{"formula": "diamond cubic Si", "sg": "Fd-3m", "case": "Ge on Si's site next to Zn on Si's site, charge +1, spin 3/2, about C3v symmetry, nucleus: Si with 3 Si at 2.35 to 2.36 Å and 1 Ge at 2.39 Å, 3.95 Å from the atom with the most spin, mean of 3 alike", "xc": "DD-PBE0 on HSE06 geometries", "remark": "the ground state is unsure; probably depends on the cell's size; sensitive to the k-mesh", "net spin on the atom (in its Voronoi cell) [electrons]": 0.043}
{"formula": "4H-SiC", "sg": "P63mc", "case": "F on C's site next to a vacancy of Si, 4H polytype, charge -2, spin 1/2, on the hexagonal site of Si and the quasi-cubic site of C, about C1 symmetry, nucleus: Si with 4 C at 1.83 to 1.91 Å, 1.83 Å from the atom with the most spin", "xc": "DD-PBE0 on HSE06 geometries", "net spin on the atom (in its Voronoi cell) [electrons]": 0.007}
{"formula": "monoclinic hafnium oxide", "case": "Zr substitutional on Hf (ZrHf), charge -1, spin 1/2, about C1 symmetry, nucleus: Hf with 7 O at 2.05 to 2.25 Å, 3.57 Å from the atom with the most spin", "xc": "DD-PBE0 on HSE06 geometries", "net spin on the atom (in its Voronoi cell) [electrons]": 0.011}
{"formula": "quartz (silica)", "sg": "P3221, #154", "case": "N–F defect pair (N_O–F_i), charge -1, spin 1/2, about C1 symmetry, nucleus: Si with 3 O at 1.66 to 1.72 Å, 1 F at 1.72 Å and 1 N at 1.73 Å, 1.73 Å from the atom with the most spin", "xc": "HSE06", "net spin on the atom (in its Voronoi cell) [electrons]": -0.008, "net s spin on the atom (in its PAW sphere) [electrons]": -0.004, "net p spin on the atom (in its PAW sphere) [electrons]": -0.007, "net d spin on the atom (in its PAW sphere) [electrons]": -0.001}